Calculations on the band of the symmetric Si-C stretch of CH3 bonded to Si (mixed with the symmetric Si-O stretch of O bonded to two Si; one mode per cell) at the reacting site before the step O-SiMe3* + [AlMe2(OiPr)]2 → O-Al2Me3(OiPr)2* + SiMe4 (earlier: SiMe3(NMe2) binds at O-H and loses NMe2 as HNMe2) on α-cristobalite SiO2(101) with 4.9 single silanols per nm² (1.6 nm² cell) with rev-vdW-DF2 yield an average bond length for the stretching mode of 1.871 Å. With r2SCAN with semicore states, we obtain for an O atom (bonded to 3 In at 2.02 to 2.15 Å) in amorphous In2O3 (a-In2O3) (non-defective cell, melt-quench realization 6) (remark: such values missed their lab check; a learned potential made the glass) a ¹⁷O NMR quadrupolar coupling parameter C_Q of 4.33 MHz. With rev-vdW-DF2, we obtain for the formation of adsorbed cyclic cyclo[CH(O)CHCHCHCHCH] and W from adsorbed W(C6H6) and O on W(110) (remark: this method missed its lab check; an adsorbate's ring lies on the surface, and has nearly left its metal; the barrier may be far too high, as the path may not begin at the reactant's lowest pose; only an estimate, as no saddle converged) an activation barrier from reactants adsorbed at infinite separation of 2.46 eV. Calculations on the reaction TaCp2(NH)* + H* → TaCp(NH)* + CpH* on N-terminated ε-TaN(10-11) with harmonic transition-state theory on optB88-vdW//rev-vdW-DF2 (remark: the same calculation in rev-vdW-DF2 missed its lab check on barriers; the barrier may be far too high, as the path may not begin at the reactant's lowest pose; the path's real top is probably higher; only an estimate, as no saddle converged) yield a log₁₀(k1/s⁻¹), forward step, per site with θ = 1 for each adsorbed reactant, T = 200 °C of -6.1, a log₁₀(k1/s⁻¹), forward step, per site with θ = 1 for each adsorbed reactant, T = 300 °C of -2.2, a log₁₀(k1/s⁻¹), forward step, per site with θ = 1 for each adsorbed reactant, T = 400 °C of 0.6 and a base-10 logarithm of the per-site reverse rate constant in s⁻¹ at 300 °C and unit coverages of -3.2. Calculations on a Ga atom (bonded to 4 O; 3.83 Å from the defect) at an O vacancy (charge 0; the missing O was bonded to 1 In and 2 Zn; nearest metals Zn at 1.6 Å, Zn at 1.6 Å, In at 2.1 Å, Zn at 2.8 Å and In at 3.0 Å) in In-Ga-Zn oxide (amorphous, 1:1:2 metal atomic ratio) with LAK on r2SCAN geometries (remark: such values missed their lab check; a learned potential made the glass) yield a ⁷¹Ga quadrupolar coupling constant C_Q of -18.8 MHz. Calculations on the gas-phase ligand exchange CrO2Cl2 + SiH2I2 → CrO2ClI + SiH2ClI with transition-state theory with Eckart tunneling on CCSD(T)//ωB97X-D3(BJ) (remark: not checked against measurements; its basis overbinds saddles with such heavy atoms, so the barrier is probably too low) yield a log₁₀ of the second-order rate constant (cm³ molecule⁻¹ s⁻¹) in the infinite-pressure limit at 100 °C of -28.2, a log₁₀ of the second-order rate constant (cm³ molecule⁻¹ s⁻¹) in the infinite-pressure limit at 200 °C of -25.5, a log₁₀ of the second-order rate constant (cm³ molecule⁻¹ s⁻¹) in the infinite-pressure limit at 300 °C of -23.7 and a log₁₀ of the second-order rate constant (cm³ molecule⁻¹ s⁻¹) in the infinite-pressure limit at 400 °C of -22.4. Calculations on a regular C-C bond near the interface of SiO2 on the polar faces of 4H-SiC (model 4) (1.1 Å into the 4H-SiC from interface 1, the Si face, (0001), of 4H-SiC against SiO2, total charge 0, reaction: C-C + H2O → C-OH + H-C) with r²SCAN (remark: one path at one site in one model; not checked against measurements) yield a transition-state energy relative to the isolated neutral site and gas-phase H2O of 3.20 eV and a FS energy referenced to the separated reactants, neutral site and gas-phase H2O of 1.24 eV. Calculations on the gas-phase ligand exchange Ir(hfac)(CO)2 + SiH2Cl2 → IrCl(CO)2 + SiH2ClOC(CF3)(CHC(CF3)(O)) (hfac: hexafluoroacetylacetonate) with transition-state theory with Eckart tunneling on PW6B95-D3(BJ)//ωB97X-D3(BJ) (remark: not checked against measurements) yield a log₁₀ of the second-order rate constant (cm³ molecule⁻¹ s⁻¹) in the infinite-pressure limit at 100 °C of -28.6, a log₁₀ of the second-order rate constant (cm³ molecule⁻¹ s⁻¹) in the infinite-pressure limit at 200 °C of -25.9, a log₁₀ of the second-order rate constant (cm³ molecule⁻¹ s⁻¹) in the infinite-pressure limit at 300 °C of -24.1 and a log₁₀ of the second-order rate constant (cm³ molecule⁻¹ s⁻¹) in the infinite-pressure limit at 400 °C of -22.8. Calculations on the band of the antisymmetric Si-N stretch of NH bonded to two Si (one mode per cell) at the reacting site before the step Mo(CO)6 → Mo(CO)5* + CO on β-Si3N4(0001) with surface densities of 6.0 nm⁻² for NH2 and 6.0 nm⁻² for NH (supercell cross-section 1.5 nm²) with GGA-PBEsol (remark: not checked against measurements; less sure, as it couples to atoms that were held; rough, from few k-points) yield an absolute IR intensity A per cell (E ∥ surface, both directions summed) of 410 km/mol. With HSE06 on r2SCAN geometries, we obtain for an In atom (bonded to 6 O; 4.00 Å from the defect) at an O vacancy (charge +2; the missing O was bonded to 3 In and 1 Zn; nearest metals Zn at 2.0 Å, In at 2.4 Å, In at 2.5 Å, In at 2.6 Å and In at 3.3 Å) in amorphous ternary oxide containing indium and zinc in a mole ratio of 2 to 1 (remark: such values missed their lab check, which had only other elements; a learned potential made the glass; the sign means little, as η is near 1) a C_Q(¹¹⁵In) of -266 MHz. With LDA on r2SCAN+rVV10 geometries, we obtain for a shorted capacitor of tetragonal (P4mm) PbTiO3 (001) on SrO-ended SrRuO3(001) and under SrO-ended SrMoO3(001) (17 cation planes thick, ending in TiO2, cubic perovskite SrRuO3 and cubic perovskite SrMoO3 strained to fit the film, abrupt single-domain model, polarized away from the top interface) (remark: the same calculation in HSE06 missed its lab check; carriers spilled into the film in r2SCAN+rVV10, so barriers and fields reflect a pinned band edge, not the interface) an electron injection barrier at the electrode from which the polarization points away of 0.59 eV, an n-type Schottky barrier with polarisation pointing towards the interface of -0.37 eV, a hole Schottky barrier height with polarization pointing away from the interface of 0.99 eV and a hole barrier height for polarization directed toward the interface of 1.95 eV. Calculations on a bilayer of H-WSeTe (Se-W-Te from the bottom) in AbA BaB stacking (stacking listed bottom to top, anions in uppercase) with optB86b-vdW (remark: not checked against measurements) yield a potential step ΔV (upper minus lower vacuum) of 1267.7 mV, an interlayer C-mode frequency (rigid-layer approximation) of 15.6 cm-1 and an interlayer breathing mode frequency in the rigid-layer approximation of 25.2 cm-1. With PBEsol on HSE06 geometries, we obtain for the Ni_Ti defect in anatase (TiO2) (charge +1, spin 1/2, about Cs symmetry, nucleus: Ti with 6 O at 1.87 to 2.39 Å, 2.39 Å from the atom with the most spin) (remark: hardly checked against measurements for such a metal; a lower, rearranged state exists) an A_iso(⁴⁷Ti) of 1.31 MHz and an A_dip(⁴⁷Ti) (A∥ = A_iso + 2A_dip) of 0.06 MHz. With rev-vdW-DF2, we obtain for *SiH3CH3 decomposition to *CH3 + *SiH3 over the Si-terminated (110) facet of Mo3Si already covered by 5.9 I adatoms per nm² (cell cross-section 1.35 nm^2) (remark: this method missed its lab check on clean surfaces' barriers; an adsorbed state may be short-lived; the layer rearranges into a higher form than its reference, and a lower one may exist) a reverse barrier height, Eb,rev, from products at infinite separation on the surface of 0.26 eV. Calculations on Si-O bond breaking by OH⁻(aq) in SiO2 modeled as a Si(OSiH3)(OH)2-OSiH3 cluster (no further explicit solvent waters, etchant at 1 M, associative pathway) with LC-ωPBE-D3(BJ)/SMD//B3LYP-D4 (remark: this method missed its lab check; with so few waters the separated reactants lie too high, so the etchant seems too reactive) yield a Gibbs free energy of association of the separated reactants into the reactant complex at 25 °C of -52.8 kJ mol⁻¹, a ΔG at 25 °C from the separated reactants to the first transition state (Si–O bond formation with hydrogen transfer) of 8.5 kJ mol⁻¹, a G(adduct intermediate) − G(separated reactants) at 25 °C of -45.9 kJ mol⁻¹, a Gibbs free energy of TS2 (Si–O bond cleavage) relative to the separated reactants at 25 °C of -17.3 kJ mol⁻¹ and a relative Gibbs energy of the post-reaction complex (25 °C, separated reactants as zero) of -45.0 kJ mol⁻¹. Calculations on the (F_i + Nb_Hf) complex in monoclinic HfO2 (lowest-energy configuration for each charge state) with r²SCAN (remark: the supercell may bias an open shell's anisotropy; not checked against measurements) yield a formation energy shift per percent of tensile biaxial (001) strain, q = -1, at EF = EV of 29 meV/% and a formation energy change per unit tensile strain under [100] uniaxial stress, q = -1, EF at the valence band maximum of -11 meV/%. Calculations on the (Li_Ga + Be_Ga) complex in beta-Ga2O3 (charge -2, spin 1/2, on the Ga site with 4 O at a mean 1.84 Å and the Ga site with 6 O at a mean 2.00 Å, about C1 symmetry, nucleus: Ga with 4 O at 1.81 to 1.86 Å, 3.37 Å from the atom with the most spin) with PBEsol on HSE06 geometries (remark: the isotropic part lacks core polarization) yield a ⁶⁹Ga isotropic hyperfine coupling of -12.0 MHz and a ⁶⁹Ga anisotropic hyperfine parameter b (A∥ = a + 2b) of 0.55 MHz. With r²SCAN, we obtain for a free-standing 0.62 nm thick (110) film of CoSi [P213] (12 atomic layers, both faces Si-terminated and cut 0.58 Å above the next Co/Si layer, with 3.7 F atoms/nm² adsorbed in an ordered layer on the top face, 300 K, current along [1-10]) (remark: not checked against measurements; magnetic here, unlike the bulk, perhaps spuriously; functionals differ widely on its moments; very sensitive to the Fermi level) a ballistic conductance per unit width of 0.822 G₀/nm, a ballistic conductance per unit cross-sectional area of 0.103 ×10¹⁵ S/m², an area-normalized ballistic conductance relative to bulk of 1.56, a (σ/τ)/(σ/τ)_bulk at equal constant τ of 2.81, a majority-spin fraction of the ballistic conductance of 99 % and a fraction of the adsorbate-free film's ballistic conductance along the same lattice direction of 0.636. Calculations on the recoil ejection of H from the surface of H-terminated Si(111) (one H per surface Si) after addition of 5.2 HF per nm² (H atom 1.44 Å below the topmost atom, with 1 H-Si bond to the surface, 4.168 eV recoil along the outward surface normal, 1.15 nm² cell, 0 K, single trajectory) with r2SCAN molecular dynamics yield a H kinetic energy perpendicular to the surface at 1.95 fs of 3.59 eV, a H kinetic energy perpendicular to the surface at 4.16 fs of 2.28 eV, a H kinetic energy perpendicular to the surface at 6.98 fs of 0.99 eV, a H kinetic energy perpendicular to the surface at 11.44 fs of 0.35 eV, a H kinetic energy perpendicular to the surface at 20.12 fs of 0.07 eV and a H kinetic energy perpendicular to the surface at 43.15 fs of 0.02 eV. Calculations on the band of the bend of OH bonded to Hf and two Zr (the higher in wavenumber of 2 such; one mode per cell) at the reacting site before the step O-HfCl3* + H2O → O-HfCl2(OH)* + HCl (earlier: HfCl4 binds at O-H and loses Cl as HCl) on hydroxylated monoclinic ZrO2(-111), with 4.5 bridging OH per nm² (1.3 nm² cell) with r2SCAN+rVV10 (remark: such values missed their lab check in r2SCAN+rVV10) yield a wave number (harmonic) of 884 cm-1 and a harmonic frequency with H replaced by D of 652 cm-1. With harmonic transition-state theory on rev-vdW-DF2, we obtain for the reaction Ru(CH2CHCHCH2)(PhEt)* → Ru(cyclo[C(CHCH3)CHCHCHCHCH])(CH2CHCHCH2)* + H* on Ru(0001) precovered with 3.8 NH per nm² (1.59 nm² cell, PhEt: ethylbenzene) (remark: this method missed its lab check on clean surfaces' barriers; a bond is so stretched that an adsorbate may be little more than its pieces; may be too fast, as any rise to the separated fragments isn't counted) a log₁₀ of the forward rate constant kf (s⁻¹) at 200 °C of 9.2, a log₁₀ of the forward rate constant kf (s⁻¹) at 300 °C of 9.7 and a log₁₀ of the forward rate constant kf (s⁻¹) at 400 °C of 10.0. With optB88-vdW//rev-vdW-DF2, we obtain for the reaction SiH3Cl* → SiH3* + Cl* on Ni-terminated δ-Ni2Si(100) (axes b < a < c) precovered with 5.7 Cl per nm² (cell cross-section 1.05 nm^2) (remark: not checked against measurements; the layer rearranges into a higher form than its reference, and a lower one may exist) a ΔrE for separately adsorbed species of -0.08 eV. With LAK on r2SCAN geometries, we obtain for an O atom (bonded to 3 In; 2.59 Å from the defect) at an O vacancy holding two H (charge 0; as two H on metals; the missing O was bonded to 1 In and 2 Ga; nearest metals Ga at 2.0 Å, Ga at 2.1 Å, In at 2.4 Å, In at 2.9 Å and Ga at 3.6 Å) in amorphous In-Ga oxide (In:Ga = 2:1) (remark: such values missed their lab check; a learned potential made the glass) a ¹⁷O NMR quadrupolar coupling parameter C_Q of 5.50 MHz. Calculations on a single nitrogen vacancy close to the hBN/1L WSe2 heterointerface (1.9 Å into the h-BN from interface 1, at a site bonded to 3 B, Fermi level at the VBM of monolayer WSe2, against N2 molecules) with HSE06+D3(BJ) (remark: one site in one model; includes a wider rearrangement of the stack; not converged with the cell's size; not checked against measurements) yield a formation energy for a defect charge of +1 of 6.51 eV, a formation energy for a defect charge of 0 of 8.18 eV and a formation energy for a defect charge of -1 of 10.42 eV.